{"formula": "16-formula-unit anatase TiO₂ cell containing 1 Ga_Ti and 1 Cl_O", "case": "lowest in energy of the arrangements tried, cell shape and volume relaxed", "xc": "HSE06 on r²SCAN+rVV10 geometries", "remark": "the same calculation in r2SCAN+rVV10 missed its lab check; the rutile cell can't hold a distortion that may lower it; these methods wrongly put other TiO2 phases below rutile", "ΔE_tot w.r.t. the rutile-type phase [meV per formula unit]": -54.5}